Computed values

reaction Ru(PhEt)(chd)* → Ru(chd)* + PhEt* on Ru(0001) precovered with 10.1 H per nm², 1.59 nm² cell, PhEt: ethylbenzene, chd: 1,3-cyclohexadiene by harmonic transition-state theory on optB88-vdW//rev-vdW-DF2 (remark: the same calculation in rev-vdW-DF2 missed its lab check on clean surfaces' barriers; the search may have missed a lower arrangement of the layer; the path may rise further; any barrier to entering the layer is left out; only an estimate, as no saddle converged; may be too fast, as any rise to the separated fragments isn't counted) → log10(s<sub>r</sub>) at 300 °C, with s<sub>r</sub> the reactive sticking coefficient without blocking by the layer -2.8
loss of one F atom from adsorbed MoF<sub>6</sub> to the Mo(110) surface, leaving MoF<sub>5</sub>* and F*, at a hydrogen precoverage of 10.7 atoms per nm², slab area 1.12 × 10⁻¹⁴ cm² per cell by harmonic transition-state theory on RPBE//rev-vdW-DF2 (remark: the barrier may be too low, as DFT didn't follow the whole path; no saddle was found on the path; may be too fast, as any rise to the separated fragments isn't counted) → log10(s<sub>r</sub>) at 300 °C, with s<sub>r</sub> the reactive sticking coefficient without blocking by the layer 0.0
HCOOH* → HCOO* + H* on Rh(111) precovered with 6.0 CO/nm², slab area 1.01 × 10⁻¹⁴ cm² per cell by harmonic transition-state theory on RPBE//rev-vdW-DF2 (remark: any barrier to entering the layer is left out) → log10(s<sub>r</sub>) at 300 °C, with s<sub>r</sub> the reactive sticking coefficient without blocking by the layer -7.8
the reaction IrF6* → IrF5* + F* on Ir(111) precovered with 11.6 Al per nm², 1.03 nm² cell by harmonic transition-state theory on r²SCAN+rVV10//rev-vdW-DF2 (remark: the same calculation in rev-vdW-DF2 missed its lab check on clean surfaces' barriers; the surface itself rearranges; the search may have missed a lower arrangement of the layer; no saddle was found on the path; may be too fast, as any rise to the separated fragments isn't counted; further bonds break past the saddle) → log10 of the fraction of gas-phase collisions with the surface that lead to reaction at 300 °C 0.0